Simulation summary

compound  symmetry  method  result
LaPt2P2  P4/nmm, No. 129  r²SCAN  magnetic moment 0.00 μ_B/atom
YWN3  R3c, No. 161  TASK  calculated Eg^dir − Eg (TASK) 0.08 eV
ZrSnW2S6 (0001)  P63/m, No. 176  r²SCAN  ionization potential (IP) 3.71 eV
PbZrSi2O8  C2/m, No. 12  HSE  calculated band-gap energy 3.05 eV
Ba2Sr2Mo3O10  I4/mmm, No. 139  r2SCAN+rVV10  crystallographic density Dx 6.45 g cm⁻³; cohesive energy Ec 5.98 eV/atom; electronic DOS g(EF) 0.291 per eV per atom
NbPt2  Immm, No. 71  GGA-PBE  magnetic moment 0.00 μ_B/atom
Li2BaPbS4 (100)  I-42m, No. 121  r2SCAN+rVV10  semi-local DFT ionization potential (IP) 6.60 eV; semilocal EA 4.91 eV
Na7Lu8PdS16  Cm, No. 8  r²SCAN  crystallographic density Dx 5.24 g cm⁻³; energy relative to competing phases 44 meV per atom; cohesive energy Ec 4.92 eV/atom